Computed values

amorphous Ga-Zn oxide (Ga:Zn = 1:1), O atom (bonded to 3 Ga; 2.56 Å from the defect) at interstitial H (charge -1; as H on metal; nearest metals Zn at 1.7 Å, Ga at 1.8 Å, Zn at 2.6 Å, Ga at 2.7 Å and Zn at 2.7 Å) by HSE06 on r2SCAN geometries (remark: such values missed their lab check; a learned potential made the glass; usually not the lowest form at this charge) -> NQCC C_Q for ¹⁷O 5.42 MHz
amorphous In2O3, O atom (bonded to 3 In; 2.92 Å from the defect) at an O vacancy (charge 0; the missing O was bonded to 4 In; nearest metals In at 1.7 Å, In at 2.0 Å, In at 2.3 Å, In at 2.7 Å and In at 3.4 Å) by r2SCAN (remark: such values missed their lab check; a learned potential made the glass) -> NQCC C_Q for ¹⁷O 4.69 MHz, ηQ 0.85
amorphous InGaZnO_x (In/Ga/Zn molar ratio 1/3/6), O atom (bonded to 1 In and 2 Zn; 2.92 Å from the defect) at an O vacancy with one H 2.4 Å away (charge -1; as H on metal; the missing O was bonded to 2 In, 1 Ga and 1 Zn; the metals nearest to the vacant site are In at 1.7 Å, Ga at 1.9 Å, Zn at 2.3 Å, In at 2.6 Å and Zn at 3.4 Å) by r2SCAN (remark: such values missed their lab check; a learned potential made the glass; it may ionize in a larger cell; metals trap two of the electrons, and in HSE06 such forms are almost never as stable as charge +1) -> NQCC C_Q for ¹⁷O 5.26 MHz, ηQ 0.36
amorphous InGaZnO_x (In/Ga/Zn molar ratio 2/1/2), O atom (bonded to 3 In and 1 Zn; 2.74 Å from the defect) at interstitial H (charge -1; as H on metal; nearest metals Zn at 1.6 Å, Ga at 2.9 Å, In at 3.0 Å, Zn at 3.0 Å and In at 3.5 Å) by HSE06 on r2SCAN geometries (remark: such values missed their lab check; a learned potential made the glass; usually not the lowest form at this charge) -> NQCC C_Q for ¹⁷O -2.93 MHz
amorphous InGaZnO_x (In/Ga/Zn molar ratio 1/1/2), O atom (bonded to 2 In and 2 Zn; 2.77 Å from the defect) at an O vacancy (charge +2; the missing O was bonded to 2 In, 1 Ga and 1 Zn; nearest metals In at 2.3 Å, Zn at 2.5 Å, Ga at 2.8 Å, In at 2.8 Å and Ga at 3.0 Å) by HSE06 on r2SCAN geometries (remark: such values missed their lab check; a learned potential made the glass) -> NQCC C_Q for ¹⁷O 1.86 MHz
indium zinc oxide (amorphous, 1 In per 2 Zn), O atom (bonded to 1 In and 4 Zn; 2.67 Å from the defect) at an O vacancy holding one H (charge +1; as H on metal; the missing O was bonded to 3 Zn; nearest metals Zn at 1.7 Å, Zn at 1.8 Å, Zn at 2.7 Å, Zn at 2.9 Å and Zn at 3.2 Å) by HSE06 on r2SCAN geometries (remark: such values missed their lab check; a learned potential made the glass) -> NQCC C_Q for ¹⁷O -1.60 MHz
amorphous In-Ga-Zn oxide (In:Ga:Zn = 5:1:3), O atom (bonded to 1 In, 1 Ga and 2 Zn; 3.12 Å from the defect) at interstitial H (charge +1; as a hydroxyl; nearest metals Zn at 2.4 Å, Ga at 2.4 Å, In at 2.4 Å, In at 2.5 Å and Zn at 2.6 Å) by r2SCAN (remark: such values missed their lab check; a learned potential made the glass) -> NQCC C_Q for ¹⁷O 2.24 MHz, ηQ 0.55
amorphous In-Ga-Zn oxide (In:Ga:Zn = 1:4:1), O atom (bonded to 3 Ga; 3.69 Å from the defect) at an O vacancy holding one H (charge +1; as H on metal; the missing O was bonded to 2 Ga and 1 Zn; nearest metals Ga at 1.7 Å, Ga at 2.2 Å, Zn at 2.7 Å, Ga at 2.9 Å and Ga at 3.5 Å) by LAK on r2SCAN geometries (remark: such values missed their lab check; a learned potential made the glass) -> NQCC C_Q for ¹⁷O 5.05 MHz
indium gallium oxide (amorphous, 1 In per 5 Ga), O atom (neighbours Ga at 1.89 Å (which has 4 O), Ga at 1.90 Å (4 O), Ga at 2.02 Å (4 O); 1.98 Å from the defect) at an O vacancy (charge 0; the missing O was bonded to 3 Ga; nearest metals Ga at 1.5 Å, Ga at 1.7 Å, Ga at 1.9 Å, Ga at 3.6 Å and Ga at 3.6 Å) by LAK on r2SCAN geometries (remark: such values missed their lab check; a learned potential made the glass) -> NQCC C_Q for ¹⁷O 4.26 MHz, ηQ 0.69
amorphous In-Ga oxide (In:Ga = 1:1), O atom (bonded to 3 In and 1 Ga; 2.53 Å from the defect) at an O vacancy (charge +2; the missing O was bonded to 3 In and 1 Ga; nearest metals In at 2.0 Å, In at 2.1 Å, Ga at 2.3 Å, In at 2.5 Å and Ga at 3.3 Å) by r2SCAN (remark: such values missed their lab check; a learned potential made the glass) -> NQCC C_Q for ¹⁷O -2.51 MHz, ηQ 0.76
indium zinc oxide (amorphous, 1 In per 3 Zn), O atom (bonded to 1 In and 3 Zn; 2.90 Å from the defect) at an O vacancy (charge +2; the missing O was bonded to 1 In and 3 Zn; nearest metals Zn at 2.1 Å, Zn at 2.1 Å, In at 2.5 Å, Zn at 2.8 Å and In at 3.3 Å) by HSE06 on r2SCAN geometries (remark: such values missed their lab check; a learned potential made the glass) -> NQCC C_Q for ¹⁷O -1.99 MHz
indium gallium oxide (amorphous, 1 In per 2 Ga), O atom (bonded to 1 In and 2 Ga at 1.87 to 2.13 Å), defect-free, melt-quenched sample 7 by LAK on r2SCAN geometries (remark: such values missed their lab check; a learned potential made the glass) -> NQCC C_Q for ¹⁷O 2.83 MHz
indium gallium oxide (amorphous, 2 In per 1 Ga), O atom (bonded to 2 In and 1 Ga; 3.40 Å from the defect) at interstitial H (charge -1; as H on metal; nearest metals In at 1.8 Å, In at 2.0 Å, Ga at 2.4 Å, Ga at 3.3 Å and Ga at 3.6 Å) by HSE06 on r2SCAN geometries (remark: such values missed their lab check; a learned potential made the glass; usually not the lowest form at this charge) -> NQCC C_Q for ¹⁷O 5.32 MHz
amorphous In-Zn oxide (In:Zn = 1:1), O atom (neighbours Zn at 1.97 Å (which has 4 O), In at 2.11 Å (5 O), In at 2.18 Å (6 O), In at 2.61 Å (4 O); 2.88 Å from the defect) at an O vacancy with one H 2.0 Å away (charge -1; as H on metal; the missing O was bonded to 1 In and 3 Zn; the metals nearest to the vacant site are In at 1.6 Å, Zn at 1.9 Å, Zn at 2.1 Å, Zn at 2.6 Å and Zn at 3.3 Å) by LAK on r2SCAN geometries (remark: such values missed their lab check; a learned potential made the glass; it may ionize in a larger cell; metals trap two of the electrons, and in HSE06 such forms are almost never as stable as charge +1) -> NQCC C_Q for ¹⁷O -2.11 MHz, ηQ 0.87
amorphous InGaZnO_x (In/Ga/Zn molar ratio 3/1/1), O atom (bonded to 3 In and 1 Ga; 3.13 Å from the defect) at an O vacancy holding one H (charge -1; as H on metal; the missing O was bonded to 2 In and 2 Zn; nearest metals Zn at 1.7 Å, Zn at 1.9 Å, In at 2.4 Å, Zn at 2.5 Å and Ga at 3.2 Å) by r2SCAN (remark: such values missed their lab check; a learned potential made the glass; it may ionize in a larger cell; metals trap two of the electrons, and in HSE06 such forms are almost never as stable as charge +1; includes a lasting rearrangement of the glass; the sign means little, as η is near 1) -> NQCC C_Q for ¹⁷O 2.74 MHz, ηQ 0.98
gallium zinc oxide (amorphous, 5 Ga per 1 Zn), O atom (bonded to 2 Ga and 1 Zn at 1.82 to 1.88 Å), defect-free, melt-quenched sample 7 by r2SCAN with semicore states (remark: such values missed their lab check; a learned potential made the glass) -> NQCC C_Q for ¹⁷O 5.95 MHz
gallium zinc oxide (amorphous, 1 Ga per 2 Zn), O atom (bonded to 1 Ga and 2 Zn; 3.33 Å from the defect) at an O vacancy (charge +2; the missing O was bonded to 2 Ga and 1 Zn; nearest metals Zn at 2.8 Å, Ga at 2.9 Å, Ga at 3.0 Å, Zn at 3.0 Å and Ga at 3.3 Å) by r2SCAN (remark: such values missed their lab check; a learned potential made the glass; includes a lasting rearrangement of the glass) -> NQCC C_Q for ¹⁷O 3.37 MHz, ηQ 0.42
amorphous InGaZnO_x (In/Ga/Zn molar ratio 2/1/3), O atom (of a hydroxyl; neighbours In at 2.15 Å (which has 6 O), In at 2.17 Å (5 O), In at 2.40 Å (6 O); H at 0.994 Å; 0.99 Å from the defect) at interstitial H (charge +1; as a hydroxyl; nearest metals In at 2.6 Å, Ga at 2.6 Å, In at 2.7 Å, In at 3.1 Å and In at 3.2 Å) by r2SCAN (remark: such values missed their lab check; a learned potential made the glass; includes a lasting rearrangement of the glass) -> NQCC C_Q for ¹⁷O -4.71 MHz, ηQ 0.51
gallium zinc oxide (amorphous, 2 Ga per 1 Zn), O atom (bonded to 2 Ga and 2 Zn; 3.24 Å from the defect) at interstitial H (charge -1; as a hydroxyl; nearest metals Ga at 2.4 Å, Zn at 2.5 Å, Zn at 2.7 Å, Ga at 3.2 Å and Ga at 3.2 Å) by LAK on r2SCAN geometries (remark: such values missed their lab check; a learned potential made the glass; metals trap two of the electrons) -> NQCC C_Q for ¹⁷O 1.95 MHz
indium zinc oxide (amorphous, 5 In per 1 Zn), O atom (bonded to 3 In; 3.49 Å from the defect) at interstitial H (charge -1; as H on metal; nearest metals In at 1.9 Å, In at 1.9 Å, In at 2.3 Å, In at 3.0 Å and Zn at 3.6 Å) by LAK on r2SCAN geometries (remark: such values missed their lab check; a learned potential made the glass; usually not the lowest form at this charge) -> NQCC C_Q for ¹⁷O 4.80 MHz
amorphous InGaZnO_x (In/Ga/Zn molar ratio 4/1/1), O atom (bonded to 2 In, 1 Ga and 1 Zn; 3.35 Å from the defect) at two interstitial H from a split H2 (charge 0; as one H on metal and a hydroxyl; the metals nearest to either H are In at 1.8 Å, In at 2.6 Å, In at 2.6 Å, In at 2.6 Å and In at 2.7 Å) by HSE06 on r2SCAN geometries (remark: such values missed their lab check; a learned potential made the glass) -> NQCC C_Q for ¹⁷O 1.79 MHz
indium zinc oxide (amorphous, 1 In per 5 Zn), O atom (neighbours In at 2.01 Å (which has 4 O), Zn at 2.01 Å (4 O), Zn at 2.12 Å (4 O), Zn at 2.27 Å (4 O); 2.29 Å from the defect) at an O vacancy (charge 0; the missing O was bonded to 1 In and 3 Zn; nearest metals Zn at 1.7 Å, Zn at 1.9 Å, Zn at 2.0 Å, In at 2.6 Å and Zn at 3.1 Å) by HSE06 on r2SCAN geometries (remark: such values missed their lab check; a learned potential made the glass; it may ionize in a larger cell) -> NQCC C_Q for ¹⁷O -3.16 MHz, ηQ 0.60
amorphous Ga-Zn oxide (Ga:Zn = 1:5), O atom (of a hydroxyl; neighbours Ga at 1.87 Å (which has 4 O), Zn at 2.16 Å (5 O); H at 0.971 Å; 0.97 Å from the defect) at interstitial H (charge -1; as a hydroxyl; nearest metals Ga at 2.3 Å, Zn at 2.6 Å, Zn at 2.7 Å, Ga at 2.7 Å and Ga at 3.4 Å) by LAK on r2SCAN geometries (remark: such values missed their lab check; a learned potential made the glass; metals trap two of the electrons, and in HSE06 such forms are almost never as stable as charge +1) -> NQCC C_Q for ¹⁷O -6.85 MHz, ηQ 0.45
indium zinc oxide (amorphous, 2 In per 1 Zn), O atom (bonded to 1 In and 2 Zn; 1.96 Å from the defect) at interstitial H (charge -1; as a hydroxyl; nearest metals Zn at 2.5 Å, In at 2.5 Å, Zn at 2.5 Å, In at 2.9 Å and Zn at 3.1 Å) by LAK on r2SCAN geometries (remark: such values missed their lab check; a learned potential made the glass; it may ionize in a larger cell; metals trap two of the electrons, and in HSE06 such forms are almost never as stable as charge +1) -> NQCC C_Q for ¹⁷O 3.97 MHz